Simulation summary

[GGA-PBEsol] monoclinic Ta₃Nb₅C₄N₄ [#8]: D(E) averaged from about 0.4 eV below to about 0.4 eV above EF = 0.389 states/eV per atom
[HSE] monoclinic TiMnO₄ (001) surface [#13], 9.7 Å thick (remark: not the ground state): surface energy per unit area = 1.31 J m-2
[HSE03+SOC] tetragonal TaPt₂ (110) surface [#139], 7.2 Å thick: E_vac − EF = 4.91 eV
[MGGAC] IrPt [R-3m], (10-11) surface, 9.5 Å film: theoretical Eg = 0.00 eV
[r²SCAN] tetragonal Cr₈Rh [#139], neutral Va_Cr defect (8-fold site), calculated in a cell of 27 atoms: D(E) averaged from about 0.4 eV below to about 0.4 eV above EF = 0.919 states/eV per atom
[BEEF-vdW] monoclinic Hf₃ZrNi₂Ge₂Si₂ [#8] (remark: doubtful: it includes the strain energy of another functional's geometry): mixing enthalpy with respect to C2/m Hf₂NiGeSi and C2/m Zr₂NiGeSi = 4.631 meV/atom
[HSE] cubic BaSr₃Pd [#221], K_Ba defect, sublattice concentration 1/8: D(E) averaged from about 0.4 eV below to about 0.4 eV above EF = 0.723 states/eV per atom
[HSE] tetragonal PdAu₆ [#123], Hg_Au defect (10-fold site), sublattice concentration 1/24: energy of substitution = -0.32 eV